Computed values

| compound | symmetry | case | method | result |
|---|---|---|---|---|
| scheelite-type sodium technetate(VII) | - | temperature: 300 | Boltzmann equation in r²SCAN | directionally averaged lattice contribution to the thermal conductivity at room temperature (DFT, r2SCAN) 0.91 W m-1 K-1; minimum principal component of κph(300 K) from the BTE at the r²SCAN level 0.84 W m-1 K-1; κL anisotropy (max/min) at room temperature from the r²SCAN phonon BTE 1.13; mean relative phonon linewidth at room temperature (BTE, r2SCAN) 6.5 %; Wigner coherence term as a fraction of the total lattice thermal conductivity at room temperature (r2SCAN, Boltzmann transport) 27 % |
| Th2(CN2)N2 | P-3m1 | temperature: 300 | Boltzmann equation in r²SCAN | directionally averaged lattice contribution to the thermal conductivity at room temperature (DFT, r2SCAN) 9.1 W m-1 K-1 |
| RhPS | Pca21, no. 29 | temperature: 300 | Boltzmann equation in r²SCAN | directionally averaged lattice contribution to the thermal conductivity at room temperature (DFT, r2SCAN) 38.0 W m-1 K-1 |
| zinc titanium nitride | P-4m2, no. 115 | temperature: 300 | Boltzmann equation in r²SCAN | directionally averaged lattice contribution to the thermal conductivity at room temperature (DFT, r2SCAN) 39.3 W m-1 K-1 |
| sodium bismuth indium oxide (NaBi2InO6) | R3, no. 146 | temperature: 300 | Boltzmann equation in r²SCAN | directionally averaged lattice contribution to the thermal conductivity at room temperature (DFT, r2SCAN) 2.47 W m-1 K-1; minimum principal component of κph(300 K) from the BTE at the r²SCAN level 2.21 W m-1 K-1; κL anisotropy (max/min) at room temperature from the r²SCAN phonon BTE 1.18; average frequency-normalised phonon broadening at room temperature at the r2SCAN level 3.8 %; Wigner coherence term as a fraction of the total lattice thermal conductivity at room temperature (r2SCAN, Boltzmann transport) 18 % |
| thorium titanate | C2/c, no. 15 | - | Boltzmann equation in r²SCAN | directionally averaged lattice contribution to the thermal conductivity at room temperature (DFT, r2SCAN) 4.2 W m-1 K-1 |
| SrBiO2Br | Cmcm, no. 63 | temperature: 300 | Boltzmann equation in r²SCAN | directionally averaged lattice contribution to the thermal conductivity at room temperature (DFT, r2SCAN) 3.35 W m-1 K-1; minimum principal component of κph(300 K) from the BTE at the r²SCAN level 1.01 W m-1 K-1; κL anisotropy (max/min) at room temperature from the r²SCAN phonon BTE 5.52; mean relative phonon linewidth at room temperature (BTE, r2SCAN) 2.3 %; Wigner coherence term as a fraction of the total lattice thermal conductivity at room temperature (r2SCAN, Boltzmann transport) 4 % |
| CsTa(PO4)2 | R-3 | temperature: 300 | Boltzmann equation in r²SCAN | directionally averaged lattice contribution to the thermal conductivity at room temperature (DFT, r2SCAN) 1.49 W m-1 K-1; minimum principal component of κph(300 K) from the BTE at the r²SCAN level 0.70 W m-1 K-1; κL anisotropy (max/min) at room temperature from the r²SCAN phonon BTE 2.69; mean relative phonon linewidth at room temperature (BTE, r2SCAN) 3.5 %; Wigner coherence term as a fraction of the total lattice thermal conductivity at room temperature (r2SCAN, Boltzmann transport) 13 % |
| GaRhO3 | R3c | temperature: 300 | Boltzmann equation in r²SCAN | directionally averaged lattice contribution to the thermal conductivity at room temperature (DFT, r2SCAN) 23.9 W m-1 K-1; minimum principal component of κph(300 K) from the BTE at the r²SCAN level 23.29 W m-1 K-1; κL anisotropy (max/min) at room temperature from the r²SCAN phonon BTE 1.08; mean relative phonon linewidth at room temperature (BTE, r2SCAN) 1.1 %; Wigner coherence term as a fraction of the total lattice thermal conductivity at room temperature (r2SCAN, Boltzmann transport) 1 % |
| CaSn(BO3)2 | R-3, no. 148 | temperature: 300 | Boltzmann equation in r²SCAN | directionally averaged lattice contribution to the thermal conductivity at room temperature (DFT, r2SCAN) 11.19 W m-1 K-1; minimum principal component of κph(300 K) from the BTE at the r²SCAN level 7.44 W m-1 K-1; κL anisotropy (max/min) at room temperature from the r²SCAN phonon BTE 1.76; mean relative phonon linewidth at room temperature (BTE, r2SCAN) 1.3 %; Wigner coherence term as a fraction of the total lattice thermal conductivity at room temperature (r2SCAN, Boltzmann transport) 2 % |
| AgGa(SeO3)2 | P-3m1 | temperature: 300 | Boltzmann equation in r²SCAN | directionally averaged lattice contribution to the thermal conductivity at room temperature (DFT, r2SCAN) 1.38 W m-1 K-1 |
| L-Mg2NF | - | - | Boltzmann equation in r²SCAN | directionally averaged lattice contribution to the thermal conductivity at room temperature (DFT, r2SCAN) 14.51 W m-1 K-1 |